First-principles data

With HSE06 hybrid DFT, we obtain for La on Hf's site in monoclinic HfO2 (space group P21/c) (charge 0, spin 1/2, about C1 symmetry, nucleus: O with 2 Hf at 2.04 to 2.10 Å, 1 O at 2.10 Å and 1 La at 2.36 Å, with the most spin) a net p spin on the atom (in its PAW sphere) of 0.426 electrons. With HSE06 hybrid DFT, we obtain for a complex of a carbon atom occupying a silicon lattice site and the oxygen self-interstitial in low quartz (SiO2) (charge +1, spin 1/2, about C1 symmetry, nucleus: O with 1 O at 1.33 Å and 1 Si at 1.71 Å, 1.33 Å from the atom with the most spin) a net p spin on the atom (in its PAW sphere) of 0.205 electrons. Calculations on an interstitial gold atom in β-Si3N4 (charge 0, spin 1/2, about C3h symmetry, nucleus: N with 3 Si at 1.74 to 1.75 Å, 2.88 Å from the atom with the most spin, mean of 6 alike) with HSE06 hybrid DFT yield a net p spin on the atom (in its PAW sphere) of 0.016 electrons. Calculations on Mg on Al's site in alpha-Al2O3 (space group R-3c) (charge +1, spin 1, about C1 symmetry, nucleus: O with 3 Al at 1.86 to 2.04 Å, 6.18 Å from the atom with the most spin) with HSE06 hybrid DFT yield a net p spin on the atom (in its PAW sphere) of 0.551 electrons. With HSE06 hybrid DFT, we obtain for Mg on Al's site in wurtzite AlN (space group P63mc) (charge 0, spin 1/2, about C3v symmetry, nucleus: N with 3 Al at 1.91 Å and 1 Mg at 2.25 Å, with the most spin) a net p spin on the atom (in its PAW sphere) of 0.435 electrons. With HSE06 hybrid DFT, we obtain for a vacancy of N in wurtzite GaN (space group P63mc) (charge 0, spin 1/2, about Cs symmetry, nucleus: N with 4 Ga at 1.94 to 1.95 Å, 1.95 Å from the atom with the most spin) a net p spin on the atom (in its PAW sphere) of 0.040 electrons. Calculations on a vacancy of O next to a vacancy of Zn in wurtzite ZnO (space group P63mc) (charge +2, spin 1, about Cs symmetry, nucleus: O with 4 Zn at 1.95 to 1.98 Å, 3.04 Å from the atom with the most spin, mean of 2 alike, the higher in isotropic coupling's size of 2 such) with HSE06 hybrid DFT yield a net p spin on the atom (in its PAW sphere) of 0.029 electrons. Calculations on the gallium self-interstitial in monoclinic InGaZnO4 (space group P2/m, #10) (Ga and Zn ordered in rows, charge +2, spin 1/2, about Cs symmetry, nucleus: O with 1 Ga at 2.00 Å and 3 In at 2.12 to 2.21 Å, 2.12 Å from the atom with the most spin) with HSE06 hybrid DFT (remark: this charge is never the stable one) yield a net p spin on the atom (in its PAW sphere) of 0.049 electrons. With HSE06 hybrid DFT, we obtain for a lanthanum atom occupying a zirconium lattice site in baddeleyite (ZrO2) (charge +1, spin 1, about C1 symmetry, nucleus: O with 3 Zr at 2.09 to 2.28 Å and 1 O at 2.29 Å, 2.29 Å from the atom with the most spin) (remark: a lower, rearranged state exists) a net p spin on the atom (in its PAW sphere) of 0.376 electrons. Calculations on Al on Hf's site in HfZrO4 (space group Pc) (polar orthorhombic phase, Hf and Zr in alternate (001) planes, charge +1, spin 1, about C1 symmetry, nucleus: O with 2 Zr at 2.04 to 2.16 Å and 1 Hf at 2.05 Å, 2.72 Å from the atom with the most spin) with HSE06 hybrid DFT (remark: a lower, rearranged state exists) yield a net p spin on the atom (in its PAW sphere) of 0.036 electrons. Calculations on a complex of a fluorine atom occupying an oxygen lattice site and a gallium vacancy in β-Ga2O3 (space group C2/m, #12) (charge -1, spin 1/2, on the Ga site with 4 O at a mean 1.84 Å and the O site with 3 Ga at a mean 1.91 Å, about Cs symmetry, nucleus: O with 4 Ga at 1.88 to 2.10 Å, 2.73 Å from the atom with the most spin, mean of 2 alike) with HSE06 hybrid DFT yield a net p spin on the atom (in its PAW sphere) of 0.021 electrons. With HSE06 hybrid DFT, we obtain for a vacancy of Sr in tetragonal SrTiO3 (space group I4/mcm) (charge -1, spin 1/2, about C1 symmetry, nucleus: O with 2 Ti at 2.08 to 2.09 Å and 2 Sr at 2.72 to 2.78 Å, with the most spin) (remark: this charge is never the stable one; some of the distortion may be the host's own) a net p spin on the atom (in its PAW sphere) of 0.668 electrons. Calculations on an oxygen vacancy in quartz-type GeO2 (charge +1, spin 1/2, about C1 symmetry, nucleus: O with 2 Ge at 1.74 to 1.76 Å, 1.76 Å from the atom with the most spin) with HSE06 hybrid DFT (remark: this charge is never the stable one) yield a net p spin on the atom (in its PAW sphere) of 0.055 electrons. Calculations on a vacancy of B in BN (space group F-43m) (charge 0, spin 3/2, about Td symmetry, nucleus: N with 4 B at 1.56 to 1.58 Å, 2.45 Å from the atom with the most spin, mean of 12 alike) with HSE06 hybrid DFT yield a net p spin on the atom (in its PAW sphere) of 0.029 electrons. Calculations on an aluminum atom occupying a titanium lattice site in anatase (TiO2) (charge 0, spin 1/2, about Cs symmetry, nucleus: Ti with 6 O at 1.84 to 2.07 Å, 2.07 Å from the atom with the most spin) with HSE06 hybrid DFT (remark: a lower, rearranged state exists) yield a net p spin on the atom (in its PAW sphere) of -0.003 electrons and a net d spin on the atom (in its PAW sphere) of -0.023 electrons. Calculations on a silicon vacancy in zircon-type ZrSiO4 (charge -1, spin 1/2, about C1 symmetry, nucleus: O with 1 Si at 1.63 Å and 2 Zr at 2.17 to 2.23 Å, 2.67 Å from the atom with the most spin) with HSE06 hybrid DFT (remark: the state is in doubt) yield a net p spin on the atom (in its PAW sphere) of 0.014 electrons.